NiAgGa4 (P4/mmm), -3% uniaxial strain along [001]
functional: WC
electronic DOS in a window of about ±0.2 eV centered on the Fermi energy: 0.339 states/eV per atom

SnGe$_8$C (R3m, no. 160)
functional: DFT-PBEsol
average volume per atom: 21.7 Å^3/atom

CuAu-ordered CuInS$_2$, +0.8% equibiaxial strain in (001)
functional: DFT-HSE06
(001) out-of-plane strain: -1.114 %

La2NiAlO6 (R-3)
functional: DFT-r2SCAN
average volume per atom: 11.1 Å^3/atom

YBrClI (P$\bar{1}$, no. 2), uniaxial strain ε = -1% along [010]
functional: MACE-MPA-0+D3(BJ) (machine-learned potential)
strain energy: 0.479 meV atom⁻¹
uniaxial normal stress (compression negative): -0.495 GPa

LiTaRuSi (F$\bar{4}$3m, no. 216)
functional: DFT-PBEsol
average volume per atom: 13.4 Å^3/atom

In$_2$ScN$_3$ (P3m1, no. 156)
functional: PET-OMat-S (machine-learned potential)
formation energy: -0.54 eV/atom

Pd$_6$CoAl$_2$ (Fmmm, no. 69)
functional: r2SCAN+rVV10
electronic DOS in a window of about ±0.2 eV centered on the Fermi energy: 0.707 states/eV per atom
spin polarisation near the Fermi level: -58.14 %
largest single-site spin moment (m$_{max}$): 2.158 μ_B